Simulation summary

HSE predicts that a substitutional Sc impurity at the Ga site next to the N self-interstitial in GaN (charge state +1, S = 1, approximately Cs symmetry) has a total net spin on gallium atoms of 0.13 electrons, a total net spin on nitrogen atoms of 1.81 electrons and a total net spin on scandium atoms of 0.06 electrons. r2SCAN on HSE06 geometries gives Li on Ga's site next to Sn on Ga's site in β-Ga2O3 (C2/m) (charge 0, spin 1/2, on the Ga site with 6 O at a mean 2.00 Å and the Ga site with 6 O at a mean 2.00 Å, about C1 symmetry) a total net spin on gallium atoms of -0.02 electrons, a total net spin on lithium atoms of 0.00 electrons, a total net spin on oxygen atoms of 1.02 electrons and a total net spin on tin atoms of 0.00 electrons.